Computed values

[Boltzmann equation in r²SCAN+U, with Cu's mass set to 16] copper chromite (CuCr2O4) (space group I41/amd, No. 141), temperature: 300, mass of: Cu, mass: 16.0 (remark: without scattering by spins): mean lattice thermal conductivity at 300 K by the Boltzmann equation in r2SCAN+U, with one element's mass changed = 11.23 W/(m K), lattice thermal conductivity in its best direction at 300 K by the Boltzmann equation in r2SCAN+U, with one element's mass changed = 11.79 W/(m K), lattice thermal conductivity in its worst direction at 300 K by the Boltzmann equation in r2SCAN+U, with one element's mass changed = 10.11 W/(m K), ratio of the best direction's lattice thermal conductivity to the worst's at 300 K by the Boltzmann equation in r2SCAN+U, with one element's mass changed = 1.17, mean lattice thermal conductivity with one isotope of each element at 300 K by the Boltzmann equation in r2SCAN+U, with one element's mass changed = 11.27 W/(m K), lattice thermal conductivity along a at 300 K by the Boltzmann equation in r2SCAN+U, with one element's mass changed = 11.79 W/(m K)
[HSE06] SrNi4O8 (space group R-3m): highest vibration at Γ, without the longitudinal shift, in HSE06 = 678 cm⁻¹, strength of the strongest infrared line in HSE06 = 3965 km/mol per formula unit, strength per volume of all the infrared lines in HSE06 = 53.42 km/mol per Å³, share of the strongest infrared line in the strength of all, in HSE06 = 45 %, frequency of the strongest infrared line in HSE06 = 516 cm⁻¹
[ensemble Monte Carlo (on r²SCAN's valleys corrected by HSE06)] ZnLaCsTe3 (space group Cmcm, No. 63) (remark: with couplings borrowed from higher states): fall of the electrons' velocity between the field of its maximum and twice that field = 22 %, maximum drift velocity of electrons = 0.64 10⁷ cm/s, field at which electrons reach 90% of their maximum velocity = 81 kV/cm, electron mobility along the field by Monte Carlo = 75 cm²/(V s), field at the electrons' peak velocity = 110 kV/cm, mean energy of electrons at 100 kV/cm = 0.181 eV
[r2SCAN] ZnCu2SiSe2S2 (space group Pmn21, No. 31): electronic permittivity = 7.34, lowest optical vibration at Γ = 50 cm⁻¹, highest vibration at Γ, with the longitudinal shift = 487 cm⁻¹, mean frequency of the polar vibrations = 167 cm⁻¹